Computed values

crystal  symmetry  case  functional  strain component in the direction normal to (001) [%]
F$_{7}$K$_{3}$Mg$_{2}$  I4/mmm  (001)-plane biaxial strain: -1%  r²SCAN  0.609
MnN  I4/mmm  -1% biaxial strain in the (001) plane  GGA-PBEsol  0.513
La2Pt2Pd4B  I4/mmm  -1% biaxial strain in the (001) plane  r²SCAN  1.104
As$_{2}$Cr$_{3}$O$_{2}$Pb$_{2}$  I$\bar{4}$m2  (001)-plane biaxial strain: -1%  GGA-PBEsol  2.097
Ag$_{6}$AlCo  P4/mmm  (001)-plane biaxial strain: +2.25%  GGA-PBEsol  -3.268
CoSi$_{2}$WZr  I$\bar{4}$m2  (001)-plane biaxial strain: +1.5%  GGA-PBEsol  -1.593
Au$_{2}$LaLi$_{2}$  I4/mmm  (001)-plane biaxial strain: -1.6%  r²SCAN  1.697
GaMnNiPd  I$\bar{4}$m2  (001)-plane biaxial strain: +1%  GGA-PBEsol  -1.309
Hg$_{2}$Te$_{5}$Zn$_{3}$  I$\bar{4}$m2  (001)-plane biaxial strain: +3%  r²SCAN  -3.720
CoCu$_{6}$Pt  P4/mmm  (001)-plane biaxial strain: +1.6%  GGA-PBEsol  -2.526
CrRaS$_{2}$  P4/nmm  (001)-plane biaxial strain: +1.5%  GGA-PBEsol  -0.498
Pd$_{5}$SnTe$_{2}$  I4/mmm  (001)-plane biaxial strain: +1%  r²SCAN+D3(BJ)  -1.030